When Ba2(Se2O5)(SeO3) [P-1] is calculated with r2SCAN, the bulk over shear modulus is 2.35, the longitudinal sound speed is 3.10 km/s, the transverse sound speed is 1.61 km/s, the mean sound speed is 1.81 km/s, the Debye temperature is 201 K and the minimum lattice thermal conductivity is 0.49 W/(m K).
We ran r2SCAN on AcAgO2 [P63/mmc, #194] and found that its bulk over shear modulus is 4.42, its longitudinal sound speed is 4.05 km/s, its transverse sound speed is 1.69 km/s, its mean sound speed is 1.91 km/s, its Debye temperature is 205 K and its minimum lattice thermal conductivity is 0.54 W/(m K).
When O4PSb [P21/m, #11] is calculated with r2SCAN+rVV10, the bulk over shear modulus is 1.84, the longitudinal sound speed is 4.22 km/s, the transverse sound speed is 2.37 km/s, the mean sound speed is 2.63 km/s, the Debye temperature is 330 K and the minimum lattice thermal conductivity is 0.88 W/(m K).
We ran r2SCAN on Hf2InPt9 [P4/mmm, #123] (remark: metallic, and in good metals electrons carry most of the heat) and found that its bulk over shear modulus is 2.50, its longitudinal sound speed is 4.35 km/s, its transverse sound speed is 2.22 km/s, its mean sound speed is 2.49 km/s, its Debye temperature is 293 K and its minimum lattice thermal conductivity is 0.77 W/(m K).
When O6PdY3 [R-3, #148] is calculated with r2SCAN, the bulk over shear modulus is 2.78, the longitudinal sound speed is 6.30 km/s, the transverse sound speed is 3.11 km/s, the mean sound speed is 3.49 km/s, the Debye temperature is 429 K and the minimum lattice thermal conductivity is 1.2 W/(m K).
When double perovskite La2MgO6Zr is calculated with r2SCAN, the bulk over shear modulus is 1.92, the longitudinal sound speed is 6.41 km/s, the transverse sound speed is 3.55 km/s, the mean sound speed is 3.95 km/s, the Debye temperature is 497 K and the minimum lattice thermal conductivity is 1.3 W/(m K).
We ran r2SCAN+rVV10 on Bi2Ca3O [Cmcm, #63] (remark: metallic, and in good metals electrons carry most of the heat) and found that its bulk over shear modulus is 1.76, its longitudinal sound speed is 3.71 km/s, its transverse sound speed is 2.11 km/s, its mean sound speed is 2.34 km/s, its Debye temperature is 234 K and its minimum lattice thermal conductivity is 0.50 W/(m K).
We ran r2SCAN on ferruccite (BF4Na) [Cmcm, #63] and found that its bulk over shear modulus is 2.03, its longitudinal sound speed is 4.29 km/s, its transverse sound speed is 2.34 km/s, its mean sound speed is 2.61 km/s, its Debye temperature is 343 K and its minimum lattice thermal conductivity is 0.97 W/(m K).
We ran r2SCAN on Ag4NiY5 [P4/mmm, #123] (remark: metallic, and in good metals electrons carry most of the heat) and found that its bulk over shear modulus is 2.58, its longitudinal sound speed is 4.09 km/s, its transverse sound speed is 2.07 km/s, its mean sound speed is 2.32 km/s, its Debye temperature is 243 K and its minimum lattice thermal conductivity is 0.57 W/(m K).
We ran r2SCAN on SrRhGa5 [P4/mmm] (remark: metallic, and in good metals electrons carry most of the heat) and found that its bulk over shear modulus is 1.49, its longitudinal sound speed is 4.47 km/s, its transverse sound speed is 2.66 km/s, its mean sound speed is 2.95 km/s, its Debye temperature is 326 K and its minimum lattice thermal conductivity is 0.75 W/(m K).
We ran r2SCAN on ordered Mg0.5Zn1.5Rh [P21/m, #11] (remark: metallic, and in good metals electrons carry most of the heat) and found that its bulk over shear modulus is 2.91, its longitudinal sound speed is 4.87 km/s, its transverse sound speed is 2.37 km/s, its mean sound speed is 2.66 km/s, its Debye temperature is 328 K and its minimum lattice thermal conductivity is 0.92 W/(m K).
When Au2CuPd [P4/mmm, #123] is calculated with r2SCAN (remark: metallic, and in good metals electrons carry most of the heat), the bulk over shear modulus is 4.10, the longitudinal sound speed is 3.78 km/s, the transverse sound speed is 1.62 km/s, the mean sound speed is 1.83 km/s, the Debye temperature is 219 K and the minimum lattice thermal conductivity is 0.63 W/(m K).
We ran r2SCAN+U+rVV10 on Cs2FeCl4 [I4/mmm] and found that its bulk over shear modulus is 3.07, its longitudinal sound speed is 3.05 km/s, its transverse sound speed is 1.45 km/s, its mean sound speed is 1.63 km/s, its Debye temperature is 155 K and its minimum lattice thermal conductivity is 0.34 W/(m K).
When Bi2O4Zn [C2/m, #12] is calculated with r2SCAN, the bulk over shear modulus is 2.04, the longitudinal sound speed is 3.40 km/s, the transverse sound speed is 1.85 km/s, the mean sound speed is 2.07 km/s, the Debye temperature is 249 K and the minimum lattice thermal conductivity is 0.65 W/(m K).
We ran r2SCAN+rVV10 on GaSe3Si [P-31m, #162] and found that its bulk over shear modulus is 1.88, its longitudinal sound speed is 3.60 km/s, its transverse sound speed is 2.01 km/s, its mean sound speed is 2.24 km/s, its Debye temperature is 234 K and its minimum lattice thermal conductivity is 0.52 W/(m K).
We ran r2SCAN on Cr3B2 [P4/mbm] (remark: metallic, and in good metals electrons carry most of the heat) and found that its bulk over shear modulus is 1.16, its longitudinal sound speed is 9.03 km/s, its transverse sound speed is 5.72 km/s, its mean sound speed is 6.29 km/s, its Debye temperature is 904 K and its minimum lattice thermal conductivity is 2.7 W/(m K).
When Ba3Al2SnSi [Imm2] is calculated with r2SCAN (remark: metallic, and in good metals electrons carry most of the heat), the bulk over shear modulus is 1.56, the longitudinal sound speed is 3.90 km/s, the transverse sound speed is 2.29 km/s, the mean sound speed is 2.54 km/s, the Debye temperature is 234 K and the minimum lattice thermal conductivity is 0.45 W/(m K).
When Nb2O7Sn2 pyrochlore is calculated with r2SCAN, the bulk over shear modulus is 1.78, the longitudinal sound speed is 6.71 km/s, the transverse sound speed is 3.80 km/s, the mean sound speed is 4.23 km/s, the Debye temperature is 527 K and the minimum lattice thermal conductivity is 1.4 W/(m K).
When BaGa4In2 [Immm, #71] is calculated with r2SCAN (remark: metallic, and in good metals electrons carry most of the heat), the bulk over shear modulus is 1.50, the longitudinal sound speed is 3.79 km/s, the transverse sound speed is 2.25 km/s, the mean sound speed is 2.49 km/s, the Debye temperature is 256 K and the minimum lattice thermal conductivity is 0.55 W/(m K).
When Al4CaV2 [I4/mmm, #139] is calculated with r2SCAN (remark: metallic, and in good metals electrons carry most of the heat), the bulk over shear modulus is 1.23, the longitudinal sound speed is 7.41 km/s, the transverse sound speed is 4.63 km/s, the mean sound speed is 5.10 km/s, the Debye temperature is 584 K and the minimum lattice thermal conductivity is 1.4 W/(m K).
When Co2NZr4 [Fd-3m, #227] is calculated with r2SCAN (remark: metallic, and in good metals electrons carry most of the heat), the bulk over shear modulus is 1.90, the longitudinal sound speed is 5.96 km/s, the transverse sound speed is 3.31 km/s, the mean sound speed is 3.69 km/s, the Debye temperature is 435 K and the minimum lattice thermal conductivity is 1.1 W/(m K).
We ran r2SCAN on GaLa4Rh2 [Cc, #9] (remark: metallic, and in good metals electrons carry most of the heat) and found that its bulk over shear modulus is 2.81, its longitudinal sound speed is 3.21 km/s, its transverse sound speed is 1.58 km/s, its mean sound speed is 1.77 km/s, its Debye temperature is 175 K and its minimum lattice thermal conductivity is 0.39 W/(m K).
When Fe3Ni [Fm-3m] is calculated with r2SCAN (remark: metallic, and in good metals electrons carry most of the heat), the bulk over shear modulus is 2.02, the longitudinal sound speed is 6.18 km/s, the transverse sound speed is 3.38 km/s, the mean sound speed is 3.76 km/s, the Debye temperature is 495 K and the minimum lattice thermal conductivity is 1.4 W/(m K).
When BaF11LiZr2 [I4/m, #87] is calculated with r2SCAN, the bulk over shear modulus is 2.02, the longitudinal sound speed is 4.80 km/s, the transverse sound speed is 2.62 km/s, the mean sound speed is 2.92 km/s, the Debye temperature is 374 K and the minimum lattice thermal conductivity is 1.0 W/(m K).
When C13H14O3S2 [P21, #4] is calculated with r2SCAN+rVV10, the bulk over shear modulus is 2.54, the longitudinal sound speed is 3.26 km/s, the transverse sound speed is 1.66 km/s, the mean sound speed is 1.86 km/s, the Debye temperature is 257 K and the minimum lattice thermal conductivity is 0.79 W/(m K).
We ran r2SCAN+rVV10 on CH3O4PZn [R-3] and found that its bulk over shear modulus is 1.45, its longitudinal sound speed is 5.05 km/s, its transverse sound speed is 3.03 km/s, its mean sound speed is 3.35 km/s, its Debye temperature is 474 K and its minimum lattice thermal conductivity is 1.4 W/(m K).
When Y3Ag3Zn8 [Immm] is calculated with r2SCAN (remark: metallic, and in good metals electrons carry most of the heat), the bulk over shear modulus is 2.40, the longitudinal sound speed is 4.32 km/s, the transverse sound speed is 2.24 km/s, the mean sound speed is 2.50 km/s, the Debye temperature is 283 K and the minimum lattice thermal conductivity is 0.71 W/(m K).
We ran r2SCAN on F6MgPd [P-31c, #163] and found that its bulk over shear modulus is 1.46, its longitudinal sound speed is 4.68 km/s, its transverse sound speed is 2.80 km/s, its mean sound speed is 3.10 km/s, its Debye temperature is 406 K and its minimum lattice thermal conductivity is 1.1 W/(m K).
When H6MnO16S4 [P21/c, #14] is calculated with r2SCAN+U+rVV10, the bulk over shear modulus is 1.50, the longitudinal sound speed is 4.03 km/s, the transverse sound speed is 2.40 km/s, the mean sound speed is 2.65 km/s, the Debye temperature is 357 K and the minimum lattice thermal conductivity is 1.0 W/(m K).
When Co8Hf2TaZr [R3m, #160] is calculated with r2SCAN (remark: metallic, and in good metals electrons carry most of the heat), the bulk over shear modulus is 2.25, the longitudinal sound speed is 5.20 km/s, the transverse sound speed is 2.75 km/s, the mean sound speed is 3.07 km/s, the Debye temperature is 384 K and the minimum lattice thermal conductivity is 1.0 W/(m K).
We ran r2SCAN on BaCuIn2 [Cmcm, #63] (remark: metallic, and in good metals electrons carry most of the heat) and found that its bulk over shear modulus is 1.89, its longitudinal sound speed is 3.35 km/s, its transverse sound speed is 1.87 km/s, its mean sound speed is 2.08 km/s, its Debye temperature is 206 K and its minimum lattice thermal conductivity is 0.44 W/(m K).
When Ca2AuIn8 [P4/mmm] is calculated with r2SCAN (remark: metallic, and in good metals electrons carry most of the heat), the bulk over shear modulus is 2.42, the longitudinal sound speed is 3.22 km/s, the transverse sound speed is 1.66 km/s, the mean sound speed is 1.86 km/s, the Debye temperature is 189 K and the minimum lattice thermal conductivity is 0.42 W/(m K).